* Pt4Cu5Ge in P-1, neutral Pt vacancy (next to 8 Cu, 1 Ge and 3 Pt), 30-atom cell: HSE06 density of states within about 0.4 eV of the Fermi level 0.241 states/eV per atom
* SrNi4Cu8 in C2/m: BEEF-vdW density of states within about 0.4 eV of the Fermi level 0.590 states/eV per atom
* ordered InP₀.₅Sb₀.₅ in #156, Si at the P position, 1-in-9 replacement: HSE12 density of states within about 0.4 eV of the Fermi level 0.116 states/eV per atom
* cubic Laves phase TiCo₂, Mn at the Co position, 1-in-16 replacement: HSE06 (remark: doubtful: the average over energy may be far from the value at the Fermi level itself, and can even change the other way) density of states within about 0.4 eV of the Fermi level 0.781 states/eV per atom
* Hf₃Ni₄Ge₂Si₂ in #12: BEEF-vdW density of states within about 0.4 eV of the Fermi level 0.371 states/eV per atom
* Ir4NiCuGa2 in P4/mmm: MVS density of states within about 0.4 eV of the Fermi level 0.572 states/eV per atom, spin polarisation near the Fermi level -29.30 %, largest spin moment on one atom 1.040 μB
* Ti₂Si₂MoC₅ in #160, Ga at the Si position (site 2 of 2), 1-in-8 replacement: r2SCAN density of states within about 0.4 eV of the Fermi level 0.310 states/eV per atom
* TaW₂N₃ in #156: LDA density of states within about 0.4 eV of the Fermi level 0.615 states/eV per atom
* CaPd₂Sn in #59: PBEsol density of states within about 0.4 eV of the Fermi level 0.424 states/eV per atom
* Ba₂La₄Sb₃O₂ in #139: TM density of states within about 0.4 eV of the Fermi level 0.472 states/eV per atom
* Mn₆N in #12, neutral H interstitial defect, 28-atom simulation cell: PBEsol density of states within about 0.4 eV of the Fermi level 1.105 states/eV per atom
* LaPtAs in P63/mmc, Ge substituting for As, 1 in 12: PBEsol density of states within about 0.4 eV of the Fermi level 0.313 states/eV per atom
* ordered Zr₀.₃₇₅Ti₀.₆₂₅N in #22, P at the N position (site 2 of 5), 1-in-16 replacement: PBEsol density of states within about 0.4 eV of the Fermi level 0.413 states/eV per atom
* Ti₂TaMoCo₈ in #25, Zr at the Ti position (next to 12 Co, 2 Ta and 2 Ti), 1-in-4 replacement: r2SCAN (remark: doubtful) density of states within about 0.4 eV of the Fermi level 1.031 states/eV per atom, spin polarisation near the Fermi level -19.08 %, net spin moment of the cell 22.17 μB, largest spin moment on one atom 1.483 μB
* α-Ta2C in P-3m1, Sc substituting for Ta, 1 in 18: r2SCAN+SOC density of states within about 0.4 eV of the Fermi level 0.290 states/eV per atom
* MgY₂CoC in #123: vdW-DF3-opt2 density of states within about 0.4 eV of the Fermi level 0.604 states/eV per atom
* BaSrPt₈B₂ in #191, neutral vacancy on the Pt sublattice (13-fold site), 36-atom simulation cell: r2SCAN density of states within about 0.4 eV of the Fermi level 0.464 states/eV per atom
* Sc₄SiS₃ in #139, Se at the S position (site 1 of 2), 1-in-12 replacement: HSE06 density of states within about 0.4 eV of the Fermi level 0.298 states/eV per atom
* NbSn₄S₆Se₄ in #156, Bi at the Se position (site 3 of 4), 1-in-12 replacement: r2SCAN+D3(BJ) (remark: doubtful: the cells may differ in a second way, such as a distortion that only some of them made, so their differences needn't come from the stated change) density of states within about 0.4 eV of the Fermi level 0.174 states/eV per atom
* Zr3AlC2 MAX phase in P63/mmc, Mg substituting for Zr (6-fold site), 1 in 24: r2SCAN density of states within about 0.4 eV of the Fermi level 0.271 states/eV per atom
* Zr3CoPtNiAl3 in P3, neutral O interstitial, 27-atom cell: r2SCAN density of states within about 0.4 eV of the Fermi level 0.460 states/eV per atom
* ordered Zr₀.₂₅Ti₀.₇₅Se₂ in #164: rev-vdW-DF2 density of states within about 0.4 eV of the Fermi level 0.322 states/eV per atom, energy of mixing from TiSe2 and ZrSe2 in the P-3m1 structure 14.65 meV/atom
* Cu₃AsS₄ in #215, Be at the As position, 1-in-4 replacement: HISS density of states within about 0.4 eV of the Fermi level 0.364 states/eV per atom
* β-LiPb in #221: LAK density of states within about 0.4 eV of the Fermi level 0.325 states/eV per atom